Calculated properties

With r2SCAN molecular dynamics, we obtain for the recoil ejection of W from the surface of clean W(110) (single trajectory, 11.18 eV recoil of the topmost W atom along the outward surface normal, 10 W–W bonds to the substrate, cell area 0.85 nm², T = 0 K) a magnetisation integrated within the W's atomic spheres at t = 159.03 fs of 4.36 Bohr magnetons, a magnetisation integrated within the W's atomic spheres at t = 207.03 fs of 4.49 Bohr magnetons and a magnetisation integrated within the W's atomic spheres at t = 261.03 fs of 4.54 Bohr magnetons.